{"compound": "Au7B", "space_group": "R-3", "system": "nonmagnetic calculation", "method": "DFT (r2SCAN)", "shear modulus [GPa]": 17, "Young's modulus E [GPa]": 48}
{"compound": "Lu2Ni2Ga", "space_group": "Immm", "method": "DFT (r2SCAN)", "shear modulus [GPa]": 44, "Young's modulus E [GPa]": 118}